{"compound": "cubic elemental silicon", "space_group": "Fd-3m, No. 227", "system": "substitutional Au on the Si site at the 90° Shockley partial dislocation, Burgers vector 1/6⟨112⟩, line along ⟨110⟩, glide plane (111), core structure: glide set, with the double-period reconstruction, one defect per 15.4 Å of line", "method": "DFT (r2SCAN)", "remark": "this method missed its lab check", "binding energy to the dislocation (positive = attractive) at a Fermi level 0.07 eV above the VBM [eV]": 1.03, "binding energy to the dislocation (positive = attractive) at a Fermi level 0.59 eV above the VBM [eV]": 1.46}
{"compound": "cubic molybdenum", "space_group": "Im-3m, No. 229", "system": "substitutional Ge on the Mo site at the 1/2⟨111⟩ screw dislocation, b = 1/2⟨111⟩, line direction ⟨111⟩, defect spacing of 8.1 Å along the line", "method": "DFT-PBEsol", "remark": "the same calculation in r2SCAN missed its lab check in other metals", "segregation energy to the dislocation, sign chosen so that positive means attraction [eV]": 0.63}